DFT results

- RbLaS2 (10-14)/TiCoSb (110) heterojunction: r2SCAN+rVV10 with HSE06 band edges Ev(film) - Ev(substrate) -2.19 eV, Ec(film) - Ec(substrate) -0.166 eV
- Li (110) on Ti2O (01-11): r2SCAN+rVV10 interfacial work of separation 1.55 J/m^2, shortest film–substrate distance 1.98 Å, CPD -0.331 eV
- I4/mmm In(101) on P63/mmc Hf2S(0001): r2SCAN+rVV10 interfacial work of separation 2.83 J/m^2, shortest film–substrate distance 3.10 Å, CPD -0.536 eV
- KCl (100)/Cu2ZnSiS4 (010) heterojunction: r2SCAN+rVV10 with HSE06 band edges Ev(film) - Ev(substrate) -2.20 eV, Ec(film) - Ec(substrate) 1.69 eV
- P42/mnm MoO2(100) on R-3m CuInO2(11-20): r2SCAN+rVV10 shortest film–substrate distance 2.01 Å, potential step due to the interface dipole 1.04 eV
- Pt (100) on a Ga3PO7 (11-20) substrate: r2SCAN+rVV10 with HSE06 band edges (remark: this method failed a lab check: a barrier's change between two metals on one substrate) Ec − EF at the interface 2.17 eV, EF − Ev at the interface 3.30 eV
- 4H SiC (11-20)/BiGaO3 (010) heterojunction: r2SCAN+rVV10 with HSE06 band edges Ev(film) - Ev(substrate) 1.14 eV, Ec(film) - Ec(substrate) 1.34 eV
- Fm-3m YP(100) on F-43m BeSe(100), fit 2: r2SCAN+rVV10 shortest film–substrate distance 2.07 Å, potential step due to the interface dipole -1.26 eV